First-principles data

crystal & space group & system & functional & remark & result \\
\hline
aluminum & Fm-3m & compressed along the [111] axis, cell otherwise free to relax & r2SCAN & - & elastic strain energy per atom under a compressive strain of 0.8% 0.4 meV/atom; elastic strain energy per atom under a compressive strain of 2% 2.5 meV/atom; elastic strain energy per atom under a compressive strain of 4% 10.6 meV/atom; elastic strain energy per atom under a compressive strain of 6% 25.0 meV/atom; elastic strain energy per atom under a compressive strain of 8% 46.7 meV/atom; elastic strain energy per atom under a compressive strain of 10% 75.9 meV/atom \\
TiSi2 & Fddd & C54 structure, axes b < a < c, in shear on (011) along [01-1], other stresses relaxed & r2SCAN & - & E_strain at shear strain γ = 1.4% 1.2 meV/atom; E_strain at shear strain γ = 3.5% 7.6 meV/atom; E_strain at shear strain γ = 7% 29.3 meV/atom; E_strain at shear strain γ = 10.5% 64.4 meV/atom; E_strain at shear strain γ = 14% 112.1 meV/atom; E_strain at shear strain γ = 17.5% 170.1 meV/atom \\
aluminum oxide & R-3c & corundum lattice, loaded perpendicular to (11-20) at constant lateral cell dimensions & r2SCAN & past the first instability in r2SCAN & stored elastic energy at 15% elongation 218.2 meV/atom; stored elastic energy at 16.5% elongation 252.2 meV/atom; stored elastic energy at 18% elongation 282.9 meV/atom \\
silicon & Fd-3m & ordered Be-for-Si substitution (1 per 16 Si sites), neutral Si15Be supercell, space group F-43m, (111)[11-2] shear, all other stress components relaxed & r2SCAN & - & E_strain at shear strain γ = 1.4% 0.5 meV/atom; E_strain at shear strain γ = 3.5% 2.7 meV/atom; E_strain at shear strain γ = 7% 10.7 meV/atom; E_strain at shear strain γ = 10.5% 24.3 meV/atom; E_strain at shear strain γ = 14% 43.6 meV/atom; E_strain at shear strain γ = 17.5% 68.5 meV/atom \\
PtAl2 & Fm-3m & fluorite-type structure, in tension along [111], other stresses relaxed & r2SCAN & past the first instability in r2SCAN & stored elastic energy at 32.5% elongation 393.1 meV/atom; stored elastic energy at 35% elongation 434.0 meV/atom; stored elastic energy at 37.5% elongation 473.6 meV/atom \\
Ge & Fd-3m & in shear on (001) along [100], other stresses relaxed & r2SCAN & - & E_strain at shear strain γ = 1.4% 0.9 meV/atom; E_strain at shear strain γ = 3.5% 5.8 meV/atom; E_strain at shear strain γ = 7% 23.0 meV/atom; E_strain at shear strain γ = 10.5% 51.1 meV/atom; E_strain at shear strain γ = 14% 88.4 meV/atom; E_strain at shear strain γ = 17.5% 132.6 meV/atom \\
GaN & P63mc & wurtzite structure, in compression along [2-1-10], other stresses relaxed & r2SCAN & past the peak, where the crystal may have given way; past the first instability in r2SCAN & elastic strain energy per atom under a compressive strain of 28% 1475.9 meV/atom \\
titanium nitride & Fm-3m & under uniaxial tension along [211], all other stress components relaxed & r2SCAN & - & stored elastic energy at 1% elongation 1.5 meV/atom; stored elastic energy at 2.5% elongation 8.7 meV/atom; stored elastic energy at 5% elongation 32.8 meV/atom; stored elastic energy at 7.5% elongation 69.9 meV/atom; stored elastic energy at 10% elongation 117.1 meV/atom; stored elastic energy at 12.5% elongation 171.2 meV/atom \\
lithium niobate & R3c & LiNbO3-type, (11-20)[1-100] shear, other stress components relaxed & r2SCAN & - & E_strain at shear strain γ = 17.5% 63.7 meV/atom; E_strain at shear strain γ = 19.2% 73.9 meV/atom; E_strain at shear strain γ = 21% 81.3 meV/atom \\
TaN & P-6m2 & WC-type structure, in tension along [10-11], other stresses relaxed & r2SCAN & - & stored elastic energy at 1% elongation 1.9 meV/atom; stored elastic energy at 2.5% elongation 11.6 meV/atom; stored elastic energy at 5% elongation 43.9 meV/atom; stored elastic energy at 7.5% elongation 92.0 meV/atom; stored elastic energy at 10% elongation 150.2 meV/atom; stored elastic energy at 11.7% elongation 193.0 meV/atom \\
gallium arsenide & F-43m & under uniaxial tension along [111], all other stress components relaxed & r2SCAN & - & stored elastic energy at 1% elongation 1.0 meV/atom; stored elastic energy at 2.5% elongation 6.1 meV/atom; stored elastic energy at 5% elongation 23.6 meV/atom; stored elastic energy at 7.5% elongation 50.9 meV/atom; stored elastic energy at 10% elongation 86.4 meV/atom; stored elastic energy at 12.5% elongation 127.9 meV/atom \\
indium antimonide & F-43m & under uniaxial tension along [110], all other stress components relaxed & r2SCAN & - & stored elastic energy at 1% elongation 0.6 meV/atom; stored elastic energy at 2.5% elongation 4.0 meV/atom; stored elastic energy at 5% elongation 15.2 meV/atom; stored elastic energy at 7.5% elongation 32.5 meV/atom; stored elastic energy at 10% elongation 54.9 meV/atom; stored elastic energy at 12.5% elongation 81.2 meV/atom \\